Calculated properties

When hexagonal Mn<sub>2</sub>Ge (manganese germanide) in P-62m, No. 189 is calculated with r²SCAN, the D<sub>calc</sub> is 7.16 g cm⁻³, the decomposition energy (negative if stable) is 4 meV per atom, the cohesive energy per atom is 3.62 eV/atom and the N(E<sub>F</sub>) is 0.44 per eV per atom.

Experiment gives FeCrO3 (R-3c) a density of 5 g/cm³. We ran r²SCAN+U on FeCrO3 in Pna21 and found that its D<sub>calc</sub> is 4.96 g cm⁻³ and its decomposition energy (negative if stable) is 30 meV per atom.